Calculated properties

Calculations on the (112̄0) facet of Al₂CO in P6̄m2 (thickness t = 8.6 Å) with GGA-PBEsol yield a CBM depth below vacuum of 2.92 eV.
Calculations on the (100) facet of GaAl₂P₂N in Imm2 (thickness t = 5.4 Å) with LDA yield a CBM depth below vacuum of 5.08 eV.
With GGA-PBE, we obtain for the (001) surface of clinopyroxene MgGeO3 in C2/c (7.7 Å film) a CBM depth below vacuum of 4.66 eV.
With r²SCAN, we obtain for the (010) facet of SnGe₂SeTe₂ in Cm (thickness t = 8.3 Å) a CBM depth below vacuum of 4.01 eV.
Calculations on a (110) film of InN (about 11 Å thick, with B for the outermost In) with GGA-PBE yield a CBM depth below vacuum of 5.82 eV.
Calculations on the (111) surface of cubic BaCl2 in Fm-3m (4.3 Å film) with GGA-PBE yield a CBM depth below vacuum of 1.98 eV.
With HSE06@PBE, we obtain for the (010) facet of BaSeS in Cc (thickness t = 4.8 Å) a CBM depth below vacuum of 3.13 eV.
With GGA-PBE, we obtain for the (11-20) surface of CdHgSeTe in P3m1 (6.8 Å film) a CBM depth below vacuum of 4.10 eV.
With GGA-PBE, we obtain for a sheet of BiSbSeTe₂ (remark: doubtful) a CBM depth below vacuum of 4.57 eV.
With GGA-PBEsol, we obtain for the (11-20) surface of α-NaAlO2 in R-3m (8.6 Å film) a CBM depth below vacuum of 1.93 eV.
With rev-vdW-DF2, we obtain for a sheet of GeSb₂Te₄ in R3m (layer count 1) (remark: doubtful) a CBM depth below vacuum of 4.94 eV.
Calculations on a sheet of ZrSe₂ with HSE03 yield a CBM depth below vacuum of 5.03 eV.
Calculations on the (112̄0) facet of AlVC₂ in R3m (thickness t = 9.8 Å) with r²SCAN yield a CBM depth below vacuum of 3.79 eV.
Calculations on a sheet of tetradymite-type Bi₂Se₂Te (number of layers: 3) with PBEsol+D3(BJ) yield a CBM depth below vacuum of 4.67 eV.
With HSE06@PBE, we obtain for the (0001) surface of β-Sn3N4 in P63/m (5.2 Å film) a CBM depth below vacuum of 5.48 eV.
With PBE+D3(BJ), we obtain for a sheet of hexagonal GaS (layer count 1) a CBM depth below vacuum of 3.73 eV.